First-principles data

InGaZnO4 quenched into the amorphous state at 3 K ps⁻¹, O atom (neighbours Zn at 1.87 Å (which has 3 O), In at 2.15 Å (5 O), In at 2.16 Å (4 O), Zn at 2.40 Å (5 O); 3.57 Å from the defect) at an O vacancy (charge +1; the missing O was bonded to 1 In, 1 Ga and 1 Zn; nearest metals In at 2.0 Å, Zn at 2.0 Å, Ga at 2.6 Å, Ga at 3.2 Å and In at 3.8 Å) | HSE06 on r2SCAN geometries (remark: a learned potential made the glass; it may ionize in a larger cell; this form is never the stable one in HSE06) | net s spin on the atom (in its PAW sphere) 0.006 electrons | net p spin on the atom (in its PAW sphere) 0.025 electrons